Calculated properties

With HSEsol, we obtain for trigonal Ag2FrKTe2 in P-3m1 a calculated electronic band gap of 1.23 eV.

Calculations on tetragonal ordered Sn0.5Si0.5O2 in I-4m2 with DFT-PBEsol yield a calculated electronic band gap of 2.03 eV.

With hybrid DFT (HSE06), we obtain for MoWAl10 in P312 (1 + 1 superlattice) a calculated electronic band gap of 0.00 eV.

Calculations on CrMnAsP in P21 (2 + 2 superlattice) with DFT (r2SCAN) yield a calculated electronic band gap of 0.00 eV.

With DFT-PBEsol, we obtain for monoclinic AlAu2BaGa in P21/m (superlattice with a 2 + 2 repeat) a calculated electronic band gap of 0.00 eV.

Calculations on monoclinic C2CrV4Zr in C2/m (superlattice with a 2 + 2 repeat) with DFT (r2SCAN) yield a calculated electronic band gap of 0.00 eV.

Calculations on rhombohedral cadmium cyanamide (CdCN2) in R-3m with MS-PBEl yield a calculated electronic band gap of 2.68 eV.

With hybrid DFT (HSE06), we obtain for trigonal AgAuIn4 in P-3m1 (superlattice with a 4 + 4 repeat) a calculated electronic band gap of 0.00 eV.

Calculations on tetragonal Ag2Cs3I in P4/mmm with hybrid DFT (HSE06) yield a calculated electronic band gap of 0.38 eV.

Calculations on InBAl4P2Sb4 in Pmm2 (2 + 2 superlattice) with hybrid DFT (HSE06) (remark: doubtful) yield a calculated electronic band gap of 0.26 eV.

Calculations on tetragonal NbPdTa in P4/nbm (superlattice with a 2 + 2 repeat) with TM yield a calculated electronic band gap of 0.00 eV.

With SCAN, we obtain for tetragonal Ag2As2Ba in I4/mmm a calculated electronic band gap of 0.00 eV.